| formula | space group | expt. | functional | remark | heat of formation [eV/atom] |
|---|---|---|---|---|---|
| CMo2N3Ti2 | P3m1, trigonal | - | DFT (PBE) | - | -0.74 |
| Au2GeS3 | Cc, monoclinic | - | SevenNet-0 (machine-learned potential) | doubtful: it relaxed to a cell whose proportions differ from the given one's by over 8% | -0.12 |
| HfN6Ta5 | P-6m2, hexagonal | - | PW91 | doubtful: it includes the strain energy of another functional's geometry | -1.20 |
| Ta4C3 | R3m | - | DFT (r2SCAN) | doubtful: it includes the strain energy of another functional's geometry | -0.68 |
| O6Pb2TiZr | Amm2, orthorhombic | - | DFT (PBE) | doubtful: it includes the strain energy of another functional's geometry | -2.38 |
| Ge2Pb5Si5 | P3m1, trigonal | - | DFT (LDA) | - | 0.24 |
| TaSi5C2Ge4 | Pm | - | optB88-vdW | - | 0.28 |
| ordered Ga0.5Al0.5 | Pm-3m, cubic | - | DFT (PBE) | doubtful: it includes the strain energy of another functional's geometry | 0.09 |
| Bi2MnNi | P-3m1, trigonal | - | DFT (r2SCAN) | doubtful: it includes the strain energy of another functional's geometry | 0.01 |
| CsCuNa2Te2 | P4mm, tetragonal | - | PET-MAD-S 1.6+D3(BJ) (machine-learned potential) | - | -0.58 |
| Zn3SSe2 | Imm2 | - | DFT (LDA) | - | -0.77 |
| Al5AsNP3 | Cm, monoclinic | - | DFT (PBE) | - | -0.61 |
| Hg2Zn3S4Se | R3m | - | DFT (PBEsol) | - | -0.50 |
| TiSTe | P63mc | - | PBE+D3(BJ) | - | -0.97 |
| CdGa2O4 | Cc | CdGa2O4 (Fd-3m): formation enthalpy -324.1 kcal/mol (298 K) | DFT (LDA) | doubtful: it includes the strain energy of another functional's geometry | -1.72 |
| Ag2GeS3 | Cmc21, orthorhombic | formation enthalpy -198 kJ/mol (298 K, EMF) | MACE-MPA-0+D3(BJ) (machine-learned potential) | - | -0.27 |
| F6LiNa5 | C2/m, monoclinic | - | PET-MAD-S 1.6 (machine-learned potential) | - | -2.98 |
| Fe2NiSn | Ama2, orthorhombic | - | DFT (PBE) | - | 0.00 |
| ordered Na1.5Li0.5O | Pn-3m, cubic | - | DFT (r2SCAN) | - | -1.47 |
| Cs2N2SeZn3 | P6/mmm, hexagonal | - | DFT (LDA) | doubtful: it includes the strain energy of another functional's geometry | -0.23 |
| Li2NbOsSe6 | R3, rhombohedral | - | SCAN | doubtful: it includes the strain energy of another functional's geometry | -0.53 |
| CuMg5O6 | Cm, monoclinic | - | DFT (LDA) | doubtful: it includes the strain energy of another functional's geometry | -2.63 |
| CuInAsCl | R3m | - | DFT (PBEsol) | - | -0.21 |
| cotunnite-type O2Zr | - | O2Zr (phase not stated): formation enthalpy -1100.6 kJ/mol (298 K) | TPSS | doubtful: it includes the strain energy of another functional's geometry | -3.46 |